According to SevenNet-l3i5 (machine-learned potential), ilmenite-type nickel(II) titanate (-0.5% uniaxial strain along [0001]) (remark: not the ground state) has an energy relative to the unstrained cell of 0.143 meV/atom and a uniaxial stress, positive in tension of -0.889 GPa.